Simulation summary

We ran DD-PBE0 on HSE06 geometries on a complex of a Lu dopant on a Hf site and a Sc dopant on a Hf site in m-HfO2 (charge -1, spin 1/2, about C1 symmetry, nucleus: Hf with 7 O at 2.03 to 2.27 Å, 3.87 Å from the atom with the most spin) (remark: this charge is never the stable one; the isotropic part lacks core polarization) and found that its ¹⁷⁷Hf Fermi contact hyperfine interaction is -2.28 MHz and its axial part (A∥ − A_iso)/2 of the ¹⁷⁷Hf hyperfine tensor is 0.04 MHz.